Simulation summary

When Mg$_5$Se$_4$S [Immm] is calculated with r2SCAN meta-GGA, the r.m.s. amplitude of vibration of sulfur parallel to the a axis at 298 K is 0.087 Å, the rms displacement of S along the b axis at 298 K is 0.093 Å and the u$_{rms}$ of S along c at 298 K is 0.086 Å.

We ran r2SCAN meta-GGA on Cu$_2$CdSiSe$_4$ [I$\bar{4}$2m] and found that its u$_{rms}$ of Se along c at 298 K is 0.102 Å and its square root of the mean-square displacement (MSD) of Se along an axis normal to c at 298 K is 0.102 Å.

We ran r2SCAN meta-GGA on RhPTe [Pbca] and found that its r.m.s. amplitude of vibration of rhodium parallel to the a axis at 298 K is 0.056 Å, its rms displacement of Rh along the b axis at 298 K is 0.057 Å, its u$_{rms}$ of Rh along c at 298 K is 0.058 Å, its r.m.s. amplitude of vibration of phosphorus parallel to the a axis at 298 K is 0.063 Å, its rms displacement of P along the b axis at 298 K is 0.064 Å and its u$_{rms}$ of P along c at 298 K is 0.064 Å.

We ran r2SCAN+rVV10 on HfZr$_2$S$_6$ [C2/m] and found that its r.m.s. amplitude of vibration of sulfur parallel to the a axis at 298 K is 0.094 Å, its rms displacement of S along the b axis at 298 K is 0.083 Å and its u$_{rms}$ of S along c at 298 K is 0.091 Å.

We ran r2SCAN meta-GGA on BaVF$_7$ [P2$_1$/m] and found that its r.m.s. amplitude of vibration of barium parallel to the a axis at 298 K is 0.112 Å, its rms displacement of Ba along the b axis at 298 K is 0.105 Å, its u$_{rms}$ of Ba along c at 298 K is 0.096 Å, its r.m.s. amplitude of vibration of vanadium parallel to the a axis at 298 K is 0.094 Å, its rms displacement of V along the b axis at 298 K is 0.094 Å and its u$_{rms}$ of V along c at 298 K is 0.094 Å.

When Cu$_3$SbS$_4$ [Pmn2$_1$] is calculated with r2SCAN meta-GGA, the r.m.s. amplitude of vibration of copper parallel to the a axis at 298 K is 0.127 Å, the rms displacement of Cu along the b axis at 298 K is 0.125 Å, the u$_{rms}$ of Cu along c at 298 K is 0.120 Å, the r.m.s. amplitude of vibration of antimony parallel to the a axis at 298 K is 0.094 Å, the rms displacement of Sb along the b axis at 298 K is 0.093 Å and the u$_{rms}$ of Sb along c at 298 K is 0.086 Å.

We ran r2SCAN meta-GGA on La$_2$ZnPtO$_6$ [R$\bar{3}$] and found that its u$_{rms}$ of La along c at 298 K is 0.087 Å, its square root of the mean-square displacement (MSD) of La along an axis normal to c at 298 K is 0.080 Å, its u$_{rms}$ of Zn along c at 298 K is 0.075 Å, its square root of the mean-square displacement (MSD) of Zn along an axis normal to c at 298 K is 0.073 Å, its u$_{rms}$ of Pt along c at 298 K is 0.058 Å and its square root of the mean-square displacement (MSD) of Pt along an axis normal to c at 298 K is 0.055 Å.

We ran r2SCAN+rVV10 on K$_6$O$_2$IBr [P4/mmm] and found that its u$_{rms}$ of K along c at 298 K is 0.182 Å, its square root of the mean-square displacement (MSD) of K along an axis normal to c at 298 K is 0.183 Å, its u$_{rms}$ of O along c at 298 K is 0.116 Å, its square root of the mean-square displacement (MSD) of O along an axis normal to c at 298 K is 0.116 Å, its u$_{rms}$ of I along c at 298 K is 0.150 Å and its square root of the mean-square displacement (MSD) of I along an axis normal to c at 298 K is 0.145 Å.

We ran r2SCAN meta-GGA on scheelite-type scandium orthovanadate [I4$_1$/a] and found that its u$_{rms}$ of Sc along c at 298 K is 0.072 Å, its square root of the mean-square displacement (MSD) of Sc along an axis normal to c at 298 K is 0.072 Å, its u$_{rms}$ of V along c at 298 K is 0.078 Å, its square root of the mean-square displacement (MSD) of V along an axis normal to c at 298 K is 0.061 Å, its u$_{rms}$ of O along c at 298 K is 0.083 Å and its square root of the mean-square displacement (MSD) of O along an axis normal to c at 298 K is 0.084 Å.

We ran r2SCAN meta-GGA on FeB-type titanium monosilicide [Pnma] and found that its r.m.s. amplitude of vibration of titanium parallel to the a axis at 298 K is 0.061 Å, its rms displacement of Ti along the b axis at 298 K is 0.062 Å, its u$_{rms}$ of Ti along c at 298 K is 0.059 Å, its r.m.s. amplitude of vibration of silicon parallel to the a axis at 298 K is 0.066 Å, its rms displacement of Si along the b axis at 298 K is 0.058 Å and its u$_{rms}$ of Si along c at 298 K is 0.063 Å.

When C4H3AgN2O [No. 14] is calculated with r2SCAN+rVV10, the r.m.s. amplitude of vibration of silver parallel to the a axis at 298 K is 0.173 Å, the rms displacement of Ag along the b axis at 298 K is 0.173 Å, the u$_{rms}$ of Ag along c at 298 K is 0.117 Å, the r.m.s. amplitude of vibration of carbon parallel to the a axis at 298 K is 0.134 Å, the rms displacement of C along the b axis at 298 K is 0.135 Å and the u$_{rms}$ of C along c at 298 K is 0.113 Å.

We ran r2SCAN meta-GGA on Cu$_2$CdSnSeS$_3$ [Cm] and found that its r.m.s. amplitude of vibration of tin parallel to the a axis at 298 K is 0.100 Å, its rms displacement of Sn along the b axis at 298 K is 0.097 Å, its u$_{rms}$ of Sn along c at 298 K is 0.098 Å, its r.m.s. amplitude of vibration of selenium parallel to the a axis at 298 K is 0.104 Å, its rms displacement of Se along the b axis at 298 K is 0.109 Å and its u$_{rms}$ of Se along c at 298 K is 0.109 Å.

When La$_3$Si$_2$O$_8$F [C2/c] is calculated with r2SCAN meta-GGA, the r.m.s. amplitude of vibration of lanthanum parallel to the a axis at 298 K is 0.082 Å, the rms displacement of La along the b axis at 298 K is 0.072 Å, the u$_{rms}$ of La along c at 298 K is 0.073 Å, the r.m.s. amplitude of vibration of silicon parallel to the a axis at 298 K is 0.076 Å, the rms displacement of Si along the b axis at 298 K is 0.069 Å and the u$_{rms}$ of Si along c at 298 K is 0.065 Å.

When Sr$_3$Fe$_2$(SeO$_3$)$_6$ [R$\bar{3}$c] is calculated with r2SCAN+U, the u$_{rms}$ of Sr along c at 298 K is 0.109 Å, the square root of the mean-square displacement (MSD) of Sr along an axis normal to c at 298 K is 0.091 Å, the u$_{rms}$ of Fe along c at 298 K is 0.094 Å, the square root of the mean-square displacement (MSD) of Fe along an axis normal to c at 298 K is 0.080 Å, the u$_{rms}$ of Se along c at 298 K is 0.094 Å and the square root of the mean-square displacement (MSD) of Se along an axis normal to c at 298 K is 0.091 Å.

We ran r2SCAN+rVV10 on Ba$_2$Hf$_3$S$_8$ [C2/m] and found that its r.m.s. amplitude of vibration of barium parallel to the a axis at 298 K is 0.106 Å, its rms displacement of Ba along the b axis at 298 K is 0.122 Å, its u$_{rms}$ of Ba along c at 298 K is 0.118 Å, its r.m.s. amplitude of vibration of hafnium parallel to the a axis at 298 K is 0.107 Å, its rms displacement of Hf along the b axis at 298 K is 0.100 Å and its u$_{rms}$ of Hf along c at 298 K is 0.098 Å.

When Rb2MoO3(SeO3) [Pnma] is calculated with r2SCAN meta-GGA, the r.m.s. amplitude of vibration of rubidium parallel to the a axis at 298 K is 0.134 Å, the rms displacement of Rb along the b axis at 298 K is 0.138 Å, the u$_{rms}$ of Rb along c at 298 K is 0.150 Å, the r.m.s. amplitude of vibration of molybdenum parallel to the a axis at 298 K is 0.087 Å, the rms displacement of Mo along the b axis at 298 K is 0.099 Å and the u$_{rms}$ of Mo along c at 298 K is 0.103 Å.